compound  symmetry  case  functional  remark  mean electron effective mass [electron masses]
ordered W0.75Mo0.25S1.5Se0.5  Cm, no. 8  two-dimensional (2D) nanosheet, 2L  PBE+D3(BJ)  doubtful  0.56